DFT results

Task: estimate the r²SCAN+rVV10 result for the reaction Si-N + HCl → Si-Cl + H-N of one molecule with one Si-N bond in non-crystalline Si2N2O (one site chosen for a low TS energy: bond length 1.72 Å, Si under attack bound to 1 O and 3 N, departing N bound to 3 Si at 87° and 122° from the bond) (remark: a learned potential made the glass; the attacked bond doesn't fully break).
Answer: change in zero-point energy on reaction (from the free molecule and the empty glass) 0.16 eV